DFT results

With optB88-vdW//r²SCAN+rVV10, we obtain for the reaction MoO2Cl2 → MoOCl* + O* + Cl* (in which further bonds part too) on Ru(0001) (clean surface) (1.01 nm² cell) (remark: r2SCAN+rVV10 missed its lab check on barriers; a higher saddle may lie on the way; the saddle may be that of another motion) a transition-state level, with the zero of energy at the separated reactants of -2.47 eV.

With rev-vdW-DF2//r²SCAN+rVV10, we obtain for the reaction Mo(CO)6 → Mo(CO)5* + CO at a full inhibitor layer of butyltrihydroxysilane (bound by Si(nBu)(OH)3 + H* → SiC4H11O2* + H2O; 2.8 per nm²), less one molecule per cell, on amorphous SiO2 with 4.1 OH per nm² (1.45 nm² cell) (remark: not checked against measurements; an unconfirmed saddle; one patch of a glass that a learned potential made; the slab has a lower form) a transition-state level, with the zero of energy at the separated reactants of 0.71 eV, an activation barrier from the adsorbed state of 1.37 eV and a change in transition-state energy due to the inhibitor (inhibited − uninhibited, most favorable site on each) of 0.19 eV.